Calculated properties

Compound  Symmetry  System  Method  Result
MnP-type NiSi (100)  -  7.8 Å film  PBE  mean nearest-neighbour distance 2.284 Å; geometric slab thickness excluding atomic radii 6.830 Å; shortest interatomic contact 2.248 Å
TiS2  P-3m1  sheet, 5 layers  PBE+D3(BJ)  mean nearest-neighbour distance 2.412 Å; vertical distance between the top and bottom atoms 25.15 Å; average interlayer spacing 5.569 Å
wurtzite InN (11-20)  No. 186  3.6 Å film  PBE  mean nearest-neighbour distance 2.068 Å; geometric slab thickness excluding atomic radii 1.827 Å; shortest interatomic contact 2.068 Å
Fe3Ge (iron germanide)  No. 194  (0001) slab, 6.1 Å film  LDA  mean nearest-neighbour distance 2.437 Å; geometric slab thickness excluding atomic radii 4.461 Å; shortest interatomic contact 2.414 Å